Calculated properties

We ran LAK on r2SCAN geometries on an O atom (neighbours Zn at 1.94 Å (which has 4 O), Zn at 1.97 Å (4 O), In at 2.19 Å (5 O), In at 2.32 Å (6 O); 2.53 Å from the defect) at an O vacancy holding two H (charge +1; as two H on metals; the missing O was bonded to 1 In, 1 Ga and 2 Zn; nearest metals In at 1.8 Å, Zn at 2.2 Å, Zn at 2.2 Å, Ga at 2.3 Å and Zn at 3.5 Å) in amorphous In-Ga-Zn-O (In:Ga:Zn = 2:1:1) (remark: a learned potential made the glass; the structure isn't a minimum in HSE06; this form is never the stable one in HSE06) and found that its s-orbital spin population in the atom's PAW sphere is 0.004 electrons and its on-site p spin magnetisation within the PAW radius is 0.135 electrons.

We ran r2SCAN+rVV10 on hexafluoroacetylacetone (enol) adsorbed on amorphous SiO2 with 4.1 OH per nm² (1.45 nm² cell) (remark: not checked against measurements; one patch of a glass that a learned potential made; the slab has a lower form) and found that its non-dissociative adsorption energy (negative if bound) is -0.92 eV.